Computed values

[HSE06] RbPbSbBr4Cl2 (C2): average bond length from Cl to its 2 closest atoms = 2.794 Å, average bond length from Br to its 2 closest atoms = 2.929 Å
[PBEsol] RbGaGeBrCl5 (P1): average bond length from Cl to its 2 closest atoms = 2.524 Å
[PBEsol] K3Br2ClF6 (C2/m): average bond length from Cl to its 2 closest atoms = 1.872 Å, average bond length from Br to its 2 closest atoms = 1.975 Å